Computed values

Formula, Case, Method, Remark, Net s spin on the atom (in its PAW sphere) [electrons], Net p spin on the atom (in its PAW sphere) [electrons], Net d spin on the atom (in its PAW sphere) [electrons]
amorphous GaZnO_x (Ga/Zn = 1/5), "Ga atom (neighbours O at 1.82, 1.84, 1.86 and 1.88 Å; nearest metal Zn at 2.80 Å; 2.32 Å from the defect) at an O vacancy (charge +1; the missing O was bonded to 1 Ga and 3 Zn; nearest metals Zn at 1.4 Å, Zn at 2.1 Å, Zn at 2.2 Å, Ga at 2.3 Å and Zn at 3.4 Å)", LAK on r²SCAN geometries, a learned potential made the glass; this form is never the stable one in HSE06, -0.003, -0.004, 0.001
"a-InGaZnO4 (low density, 4.75 g/cc)", "In atom (neighbours O at 2.07, 2.14, 2.17 and 2.17 Å; nearest metal In at 3.02 Å; 2.03 Å from the defect) with the most spin in its sphere at an O vacancy (charge +1; the missing O was bonded to 3 In; nearest metals In at 2.0 Å, In at 2.2 Å, In at 2.3 Å, Ga at 3.3 Å and Ga at 3.7 Å)", HSE06 on r²SCAN geometries, a learned potential made the glass; this form is never the stable one in HSE06, 0.100, 0.048, 0.014